Formula & Symmetry & Case & Theory & Remark & Calculated energy band gap [eV] & measured \\
\hline
LaPbHfAs3 & P21/m & - & HSE06 & - & 0.00 & - \\
HgPb4SSe4 & R3m & - & MVS & - & 1.21 & - \\
C12H12Sb2S2 & P-1 & at 3 GPa & HSE06+D3 & - & 1.70 & - \\
BaSrHgP2 & Cmc21 & - & HSE06 & - & 1.04 & - \\
Ir8 S7 Te5 & P1 & +2.4% (001) biaxial strain, out-of-plane dimension fixed & HSE06 & doubtful & 0.48 & - \\
CoFe₂Si (cobalt iron silicide) & Fm3̄m & - & PBEsol+DMFT & - & 0.00 & - \\
SrMg₅P₄ (strontium magnesium phosphide) & P3̄m1 & - & optB86b-vdW & - & 1.27 & - \\
CsCdCoH₆ (cesium cadmium cobalt hydride) & P312 & at a pressure of 3 GPa & HSE06 & - & 3.43 & - \\
BaZrPb₂O₆ (barium zirconium lead oxide) & P4mm & - & HSE06 & - & 1.48 & - \\
O6 Sb2 Se1 & Ccce & - & LDA & - & 1.55 & - \\
SrPd₂SnP (strontium palladium tin phosphide) & I4mm & - & r²SCAN & - & 0.00 & - \\
C6H6N2O2Te & P-1 & +2% biaxial strain in the (001) plane, other dimensions held & r2SCAN+rVV10+SOC & - & 2.39 & - \\
GeSi5N8 & I-4 & - & evGW0@r2SCAN & - & 5.81 & - \\
CuAlTe₂ (copper aluminum telluride) & Pmn2₁ & - & GW (G0W0@r2SCAN) & - & 0.67 & CuAlTe2 (I-42d): band gap = 2.06 eV \\
ZnSnO3 & P4/mbm & - & r2SCANh & - & 1.82 & ZnSnO3 (phase not stated): band gap = 3.5 eV (1e+20 carriers per cm³) \\
Ba6Pd5O15 & R32 & - & HSE06 & doubtful: a missing or small moment may come from starting with too little spin, or none & 0.00 & - \\
As1 In2 N8 P1 Zn4 & Pm & - & HSE06 & - & 2.60 & - \\
Al5 As5 In1 Sb1 & P3m1 & at a pressure of 1 GPa & r²SCAN & - & 1.03 & - \\
C1 S2 & Cmce & under biaxial strain of -1.6% in the (001) plane & HSE06+D3 & - & 4.29 & - \\
intermetallic NbIr₂ & P6/mmm & - & OFR2 & - & 0.00 & - \\
Sc2VAsO8 & Amm2 & - & WC & - & 3.24 & - \\
AgCuIn₂S₄ (silver copper indium sulfide) & I4̄2m & sheared by +3.38% between the [001] and [110] axes & r²SCAN & - & 0.32 & - \\
K1 O4 Se1 & P1̄ & - & TASK & - & 4.57 & - \\
C₂H₄N₂Te₂ & P2₁/c & - & r²SCAN & - & 1.23 & - \\
La1 O1 S2 Sc1 & P4/nmm & - & revPBE0 & - & 1.86 & - \\
orthorhombic FeSi₂ & - & - & DSH & - & 1.55 & band gap = 0.85 eV (orthorhombic β, 298 K, direct) \\
intermetallic FeCo₄Cu₈ & C2/m & at a pressure of 8 GPa & HSE06 & - & 0.00 & - \\
PtAgF₆ (platinum silver fluoride) & R3̄ & at a pressure of 12 GPa & LDA & - & 0.00 & - \\
As1 Bi1 Y2 & P4/mmm & - & MS1 & - & 0.00 & - \\
intermetallic Zn₅Cu & P4/mmm & - & GGA-PBEsol & - & 0.00 & - \\
Be1 Ca3 N2 O1 & P4/mmm & - & TM & - & 1.18 & - \\
Bi1 Mg1 P1 Sn1 & I2₁2₁2₁ & - & r2SCANh & - & 0.67 & - \\